Simulation summary

r2SCAN's bands and phonons, by Fröhlich's formula gives beryllium carbide (Fm-3m, No. 225) a Fröhlich coupling constant α of the more strongly coupled carrier (r2SCAN phonons) of 0.6.
r2SCAN's bands and phonons, by Fröhlich's formula gives ZnO (F-43m) a Fröhlich coupling constant α of the more strongly coupled carrier (r2SCAN phonons) of 1.7.
r2SCAN's bands and phonons, by Fröhlich's formula predicts that GaAlAs2O8 (P-1, No. 2) has a Fröhlich coupling constant α of the more strongly coupled carrier (r2SCAN phonons) of 4.5.